{"formula": "F diffusion along the Σ13 (31-40)[0001] symmetric tilt grain boundary in hcp Ru", "xc": "PBEsol", "remark": "the same calculation in r2SCAN missed its lab check", "segregation energy from its most stable site in bulk Ru (negative if bound) [eV]": -1.94}